Simulation summary

Within DFT (r2SCAN), Hf3ZrNi2 [Fmm2] is found to have an electric field gradient V$_{zz}$ at Zr of -9.32 ×10²¹ V/m², an asymmetry parameter η of the Zr EFG tensor of 0.85, an abs(C$_Q$) for Zr of 39.6 MHz, a highest ν$_{NQR}$(Zr) of 10.7 MHz, an electric field gradient V$_{zz}$ at Ni of -1.30 ×10²¹ V/m² and an asymmetry parameter η of the Ni EFG tensor of 0.12.

Within r²SCAN+rVV10, C$_{14}$H$_{17}$N$_3$S [P$\bar{1}$, #2] is found to have a formation energy of -0.04 eV/atom.

URb$_2$F$_8$ [Imm2, #44] was studied in DFT (r2SCAN), where its V/N equals 17.9 A^3/atom.

Within DFT (r2SCAN), RuFeP [Pnma, #62] is found to have a C11 of 373 GPa, a C12 of 142 GPa, a C13 of 173 GPa, a C22 of 338 GPa, a C23 of 116 GPa and a C33 of 365 GPa.

GaIr$_3$Sc$_2$ [P$\bar{3}$m1, #164] was studied in DFT (r2SCAN), where its worst-axis ρ$_{0λ}$ equals 188 ×10⁻¹⁶ Ω m².

Within DFT (r2SCAN), Rh$_5$Gd$_2$B$_4$ [Fmmm, #69] is found to have a B 2p orbital occupancy per atom of 2.4 and an E$_F$-referenced center of mass of the occupied B 2p partial DOS of -4.34 eV.

Within r²SCAN+rVV10, IrLa$_4$Se$_2$S [P2/m, #10] is found to have a La-5d N(E$_F$) per eV per La atom of 0.90, a La-4f N(E$_F$) per eV per La atom of 0.093, an Ir-5d N(E$_F$) per eV per Ir atom of 0.21, a Se-4p N(E$_F$) per eV per Se atom of 0.075 and a S-3p N(E$_F$) per eV per S atom of 0.053.

Pd$_4$VHf$_2$As$_4$ [Pm, #6] was studied in DFT (r2SCAN), where its formation energy equals -0.71 eV/atom.

Within DFT (r2SCAN), Fe3RhAs8 [P2/m] is found to have a net spin moment of 0.03 Bohr magnetons per atom.

ordered In$_{0.75}$Ga$_{0.25}$ [Imm2, #44] was studied in DFT (r2SCAN), where its electric field gradient V$_{zz}$ at Ga equals -0.86 ×10²¹ V/m², its asymmetry parameter η of the Ga EFG tensor equals 0.45, its abs(C$_Q$) for Ga equals 3.57 MHz and its highest ν$_{NQR}$(Ga) equals 1.84 MHz.

NaK$_2$BrF$_2$ [P4/mmm, #123] was studied in hybrid DFT (HSE06), where its calculated minimum vertical gap between the valence and conduction bands equals 6.04 eV, its calculated band gap in the presence of spin-orbit coupling equals 5.87 eV and its calculated lowest direct bandgap including spin-orbit interaction equals 5.87 eV.

Within DFT (r2SCAN), Sn$_2$AlGa$_2$RhSc$_3$ [Amm2, #38] is found to have a calculated E$_{gap}$ of 0.00 eV.

Within DFT (r2SCAN), Pt$_2$PdCdO$_6$ [Cmmm, #65] is found to have a formation energy of -0.85 eV/atom.

Within DFT (r2SCAN), CaLa6Zn5 [Cmmm] is found to have a nearest-neighbour bond length d(La–Zn) of 3.16 angstrom and a nearest-neighbour bond length d(Ca–La) of 3.43 angstrom.

olivine-type ZnLi$_2$I$_4$ was studied in r²SCAN+rVV10, where its K/μ equals 1.81, its longitudinal wave velocity equals 2.69 km/s, its speed of sound (transverse waves) equals 1.52 km/s, its average sound velocity equals 1.69 km/s, its Debye temperature θ$_D$ equals 160 K and its minimal lattice thermal conductivity (k$_{min}$) equals 0.32 W/m·K.

Mn2GaO4 [P4122] was studied in r²SCAN+U, where its m$_h$* (ab plane) equals 46 m_e and its c-axis hole mass m$_h$,c equals 7.6 m_e.

Within DFT (r2SCAN), CoFe$_8$Y$_3$ [R$\bar{3}$m, #166] is found to have a bulk modulus B$_0$ of 114 GPa.

Ni$_2$Mg$_3$Y$_4$ [P2/m, #10] was studied in DFT (r2SCAN), where its real permittivity ε′ at 633 nm equals -4.9 and its imaginary part of the dielectric function at 633 nm equals 16.

Within DFT (r2SCAN), TiMgSc$_2$N [P4/mmm, #123] is found to have a V/N of 17.0 A^3/atom.

MnCd$_2$SbO$_6$ [C2/m, #12] was studied in hybrid DFT (HSE06), where its largest sphere-integrated Mn moment magnitude equals 3.36 Bohr magnetons.

ScBa$_8$ [I4/mmm, #139] was studied in DFT (r2SCAN), where its density of states at the Fermi level equals 1.01 per eV per atom.

Within hybrid DFT (HSE06), VWSe2S2 [P-6m2] is found to have a calculated E$_{gap}$ of 0.72 eV.

Within DFT (r2SCAN), BaGa2Si2O8 [P21/c] is found to have a Ba 5p orbital occupancy per atom of 5.9, an occupied Ba 5p band center relative to the valence band maximum of -9.91 eV, a Ga 4s orbital occupancy per atom of 0.5, an occupied Ga 4s band center relative to the valence band maximum of -5.96 eV, a Ga 4p orbital occupancy per atom of 0.8 and an occupied Ga 4p band center relative to the valence band maximum of -3.42 eV.

Within DFT (r2SCAN), NiYC$_2$ [Amm2, #38] is found to have a Drude plasma energy ħΩ_p of 3.22 eV, an rms band velocity at the Fermi level of 4.25 ×10⁵ m/s, a product of electrical resistivity ρ and carrier mean free path λ of 20.9 ×10⁻¹⁶ Ω m², a lowest plasma frequency ω$_p$ of 1.90 eV, a ħω_p (max) of 4.58 eV and a product of bulk resistivity and mean free path (ρ$_{0λ}$) along the optimal axis of 10.3 ×10⁻¹⁶ Ω m².